DFT results

YSbS$_{3}$ in P2$_{1}$/m, vacant sulfur site ($\mathrm{Va_{S}}$), reduced coordinates (0.46, 0.25, 0.33), position 2e by HSE06 (remark: further charges may be stable) => (0/2+) level relative to the valence band maximum 0.80 eV, (0/2+) level's depth below the conduction band minimum 0.58 eV
SrCuAuSi$_{2}$ in I$\bar{4}$m2 by r2SCAN => EFG V$_{zz}$ (Si) -1.05 ×10²¹ V/m²
GaAlN$_{2}$ in Pmc2$_{1}$, nitrogen interstitial ($\mathrm{N_{i}}$) by r2SCAN with HSE06 band edges (remark: further charges may be stable) => (2+/3+) level relative to the valence band maximum 0.29 eV, (+/2+) level relative to the valence band maximum 0.50 eV
La$_{2}$ZnN$_{2}$ in I4/mmm by r2SCAN => T$_{vis}$ of a 10 nm film 49 %
KBePO$_{4}$ in Pna2$_{1}$, temp. 300 K by r2SCAN => wavenumber below which vibrational modes carry 50% of the heat current 85 cm^-1
CaIr$_{4}$In$_{2}$Ge$_{4}$ in I$\bar{4}$2m by r2SCAN => EFG V$_{zz}$ (Ir) -15.8 ×10²¹ V/m², asymmetry parameter η of the Ir EFG tensor 0.39
YFePdSi2 in I-4m2 by r2SCAN+SOC => m$_{L}$(Fe) with spins along the c direction 0.043 Bohr magnetons, Fe orbital magnetic moment (spin quantization axis along [1 $\bar{1}$ 0]) 0.061 Bohr magnetons
Mg$_{4}$IrPt$_{3}$ in P4/mmm by r2SCAN => EFG V$_{zz}$ (Ir) 4.99 ×10²¹ V/m², asymmetry parameter η of the Ir EFG tensor 0.00, absolute value of the nuclear quadrupole coupling constant of iridium 98.5 MHz, highest zero-field quadrupole resonance frequency of the Ir nuclei 49.3 MHz
CoNi$_{2}$ in P2$_{1}$/m by r2SCAN+SOC => MAE/V 0.46 MJ/m³, magnetic anisotropy energy (MAE) 0.030 meV per magnetic atom, anisotropy field 0.95 T, hardness parameter κ 0.63, theoretical (BH)_max 293 kJ/m³
LiTa$_{3}$O$_{8}$ in C2/c, tungsten substituting for tantalum ($\mathrm{W_{Ta}}$), at (0.24, 0.09, 0.75), Wyckoff 8f by r2SCAN with HSE06 band edges => (0/+) level relative to the valence band maximum 4.17 eV, (0/+) level's depth below the conduction band minimum 0.77 eV, (-/0) level relative to the valence band maximum 4.38 eV, (-/0) level's depth below the conduction band minimum 0.56 eV, (2-/-) level relative to the valence band maximum 4.53 eV, (2-/-) level's depth below the conduction band minimum 0.41 eV
K3NaTh2O6 in C2/c, Nb on Th's site, site 4e at 0 0.25 0.25 by r2SCAN with HSE06 band edges => (0/+) level relative to the valence band maximum 4.29 eV, (0/+) level's depth below the conduction band minimum 0.97 eV, (-/0) level relative to the valence band maximum 4.88 eV, (-/0) level's depth below the conduction band minimum 0.38 eV
pyrite-type RuS$_{2}$, single point on the r2SCAN geometry by evGW0 => calculated VBM–CBM gap 1.2 eV [lab value: band gap 1.25 eV (pyrite, n-type)]